Simulation summary

With r2SCAN+rVV10, we obtain for an isolated slab with 8 metal-atom layers built from bulk ferroelectric Pca21 ZrO2 in the (011) orientation (polar axis c, 1×2 cell, with 3 × (F⁻ added on the positive face and O replaced by F on the negative face) per 76 Å² cell) (remark: not checked against measurements; it may have no barrier to the lower form; only metastable) an out-of-plane distance between metal-ion layers 7 and 8, numbered from the positively poled face of 1.687 Å.
With LAK on r2SCAN geometries, we obtain for an O atom (bonded to 2 In and 1 Zn at 1.97 to 2.15 Å) in amorphous multicomponent oxide with In, Ga and Zn cations in a mole ratio of 2:2:1 (defect-free, quenched sample 5) (remark: such values missed their lab check; a learned potential made the glass) a ¹⁷O C_Q of 5.27 MHz.
With HSE06 hybrid DFT, we obtain for the B–vacancy complex (BGe–VSi) in zinc-blende SiGe (an ordered alloy, charge 0, spin 1/2, about Cs symmetry, nucleus: Si with 4 Ge at 2.40 to 2.41 Å, 6.06 Å from the atom with the most spin) an atomic spin population (Voronoi partitioning) of 0.015 electrons, a s-orbital spin population in the atom's PAW sphere of 0.001 electrons and an atomic p spin population ρp (PAW sphere) of 0.005 electrons.
With r2SCAN+rVV10//rev-vdW-DF2, we obtain for solid Ga(CH2tBu)2(acac) (CH2tBu has SMILES CC(C)(C)[CH2-]) (molecular crystal, space group P-1, 2 formula units per primitive cell, hypothetical packing copied from the In analogue) (remark: the same calculation in rev-vdW-DF2 missed its lab check on differences between like compounds) an energy of sublimation in the static-lattice approximation of 112.4 kJ/mol and a latent heat of sublimation at 298 K, estimated by subtracting 2RT from the static energy of 107.4 kJ/mol.
Calculations on an isolated pair of neutral B and Cd atoms (lowest electronic state found, head-on collision, by centre-of-mass energy) with scalar-relativistic CCSD(T) (remark: not checked against measurements) yield a closest-approach distance at 1000 eV of 0.3918 Å and a closest-approach distance at 3000 eV of 0.2492 Å.
With transition-state theory on PBE0-D3(BJ), we obtain for the gas-phase reaction SiH2Cl2 + NH3 → SiHCl2(NH2) + H2 (remark: not checked against measurements; the barrier from the reactants' complex may be much higher) a log10 of the effective first-order rate constant in s⁻¹ for 100 Pa of coreactant at 200 °C of -11.7, a log10 of the effective first-order rate constant in s⁻¹ for 100 Pa of coreactant at 300 °C of -9.2 and a log10 of the effective first-order rate constant in s⁻¹ for 100 Pa of coreactant at 400 °C of -7.3.
With DFT-LDA, we obtain for Sc-substituted polar orthorhombic ZrO2 with Sc on 6.25% of cation sites and 1.56% of the O sites vacant to compensate it (stress-free, one quasi-random Zr30Sc2O63 cell, lowest unconstrained path found for polarization reversal in 32 formula units) (remark: not checked against measurements; its saddle is one of uniform reversal) a ferroelectric switching energy barrier of 22.7 meV per formula unit.
Calculations on an O atom (bonded to 3 Ga; 2.83 Å from the defect) at an O vacancy holding one H (charge -1; as H on metal; the missing O was bonded to 3 Ga; nearest metals Ga at 1.6 Å, Ga at 1.8 Å, Ga at 2.1 Å, Ga at 3.4 Å and Ga at 3.4 Å) in Ga-Zn-O in the amorphous phase (Ga:Zn at. ratio 5:1) with LAK on r2SCAN geometries (remark: such values missed their lab check; a learned potential made the glass; metals trap two of the electrons, and in HSE06 such forms are almost never as stable as charge +1) yield a ¹⁷O C_Q of 4.79 MHz.
Calculations on gaseous GaCl(NH2) (name: amidochlorogallium) with binary-encounter-Bethe (BEB) theory on Hartree-Fock orbitals with an ωB97M-V threshold (remark: not checked against measurements) yield a kiz (Maxwellian, Te = 2 eV) of 2.7e-16 m³/s, a kiz (Maxwellian, Te = 3 eV) of 2.1e-15 m³/s, a kiz (Maxwellian, Te = 5 eV) of 1.3e-14 m³/s and a kiz (Maxwellian, Te = 10 eV) of 6.3e-14 m³/s.
Calculations on acetone adsorbed on bare Si(100), with buckled dimers (p(2×2)) (coverage 0.85 per nm², intact) with HSE06-D3//r2SCAN+rVV10 (remark: the same calculation in r2SCAN+rVV10 missed its lab check) yield an E_ads (negative for stable adsorption) of -2.19 eV.
With scalar-relativistic ωB97M-V, we obtain for a two-atom system of uncharged Na and Pd in free space (lowest electronic state found, spin-unrestricted) (remark: unlike r2SCAN's) a twice the total spin projection (2S_z) at 0.6 Å of 3.
Calculations on bond scission in SiCl3I* yielding SiCl3* + I* on Si-terminated HfSi(210) (axes chosen so that b < c < a) with harmonic transition-state theory on optB88-vdW//rev-vdW-DF2 (remark: the same calculation in rev-vdW-DF2 missed its lab check on barriers; the barrier may be too low, as DFT didn't follow the whole path; it probably has a faster way to split) yield a log10 of the backward rate constant in site⁻¹ s⁻¹ at 300 °C and unit coverages of 2.4 and a log10 of the fraction of gas-phase collisions with the surface that lead to reaction at 300 °C of 0.0.
With r2SCAN ΔSCF on r2SCAN+rVV10 geometries, we obtain for a surface N atom (bonded to 2 H and Hf, and to Si of the adsorbate; donating an H bond to O; 0.6 Å above the adsorbate-free surface's top heavy atom) beside reacted SiMe3Cl (split into C3H9Si (on N) and Cl (on Hf)) on aminated monoclinic HfO2(001) (bridging NH2: 3.8 nm⁻², bridging OH: 3.8 nm⁻²) (coverage 0.95 per nm²) (remark: its lab check passed, but had no case like this; the surface is metastable, as it has a lower form; other products may be lower) an EB(N 1s) (adsorbate-free surface E_vac = 0, calibrated to one experimental line) of 403.37 eV.
Calculations on the gas-phase ion-pair formation e⁻ + Nb(O)Me3 → Nb(O)Me2⁺ + CH3⁻ + e⁻ with B2GP-PLYP-D3(BJ)//ωB97X-D3(BJ) (remark: not checked against measurements) yield a thermochemical threshold Eth(0 K) of 10.38 eV.
With TASK on r2SCAN geometries, we obtain for Lu-doped In2O3 (Ia-3, 9.5×10²⁰ cm⁻³, 3.12% of In sites substituted) (periodic array of neutral dopants, site beside 6 O, at the undoped r2SCAN lattice, site symmetry 2, no spin-orbit coupling) (remark: not checked against measurements; another form is close in energy, and other methods may prefer it) a free carriers per dopant in the host bands of 0.00.
Calculations on the reaction Si-H + HF → Si-F + H2 of one molecule with one Si-H bond in a-SiCN:H with 21 at.% H (modeled as Si46N32C26H28) (at one 1.49 Å bond picked as typical, with the attacked Si bonded to H at 1.49, N at 1.81, C at 1.94 and C at 2.13 Å, and the leaving H to 1 Si) with transition-state theory on r2SCAN+rVV10 (remark: not checked against measurements; the glass is a bond-switching model; no tunnelling or back reaction) yield a log₁₀ A (pre-exponential factor A in s⁻¹, with zero-point correction, 25 °C) of 13.4, a log₁₀ A (pre-exponential factor A in s⁻¹, with zero-point correction, 400 °C) of 13.3 and a log₁₀ A (pre-exponential factor A in s⁻¹, with zero-point correction, 900 °C) of 13.2.
With r2SCAN meta-GGA, we obtain for GeTe in R3m, no. 160 (polar rhombohedral structure, in tension along [0001], other stresses relaxed) a lowest phonon frequency at 10% tensile strain (small-supercell wavevectors, translational modes excluded, negative if imaginary) of 1.13 THz.
With PBE0-D3(BJ)//ωB97X-D3(BJ), we obtain for the gas-phase dissociative ionization e⁻ + Ga(allyl)Me → GaMe + allyl⁺ + 2 e⁻ (remark: not checked against measurements) a thermochemical threshold Eth(0 K) of 9.01 eV.
Calculations on a substitutional Al impurity at the Hf site (AlHf) in HfN in Fm-3m, no. 225 with RPBE on r2SCAN geometries (remark: not checked against measurements) yield a solution energy of Al relative to bulk Al and bulk Hf of 1.99 eV.
With r2SCAN meta-GGA, we obtain for cesium interstitial in amorphous Al2O3 (charge +1, mean over cells' lowest sites) (remark: a learned potential made the glass) a Bader charge of Cs of 0.82 e and a net magnetic moment (spin) of 0 μB.
With DFT (PBEsol), we obtain for H at the Σ17 (410)[001] symmetric tilt grain boundary in fcc Cu (1.26 solute atoms per nm²) (remark: the same calculation in r2SCAN missed its lab check) a minimum segregation energy over all sites, relative to the most stable bulk Cu site (negative if bound) of -0.26 eV.
Calculations on Mn on Si's site in 4H-SiC in P63mc (4H polytype, charge 0, spin 3/2, on the hexagonal site of Si, about C3v symmetry, nucleus: Si with 4 C at 1.85 to 1.89 Å, 3.09 Å from the atom with the most spin, mean of 3 alike) with PBEsol on HSE06 geometries (remark: may be spin-contaminated) yield an atomic spin population (Voronoi partitioning) of 0.017 electrons.
With PBE0-D3(BJ)//ωB97X-D3(BJ), we obtain for the gas-phase dissociative ionization e⁻ + TiH2Cl2 → TiHCl2⁺ + H + 2 e⁻ (remark: not checked against measurements; a ground state's spin is unsure) a thermochemical threshold Eth(0 K) of 10.77 eV.
With r2SCAN meta-GGA, we obtain for Tm-substituted polar orthorhombic Hf0.5Zr0.5O2 with Tm on 18.8% of cation sites and 4.69% of the O sites vacant to compensate it (stress-free, one quasi-random Hf13Zr13Tm6O61 cell, single domain, axis 1 the long one and 3 along the polarization as counted from fluorite) (remark: not checked against measurements; the polar phase is strongly distorted) a piezoelectric charge coefficient (d33) of -0.6 pm/V, a piezoelectric charge coefficient (d31) of 0.7 pm/V, a piezoelectric charge coefficient (d32) of -1.8 pm/V, a piezoelectric charge coefficient (d15) of 3.1 pm/V, a piezoelectric charge coefficient (d24) of 10.7 pm/V and an effective thin-film piezoelectric constant d33,f, clamped in plane, along c of -1.00 pm/V.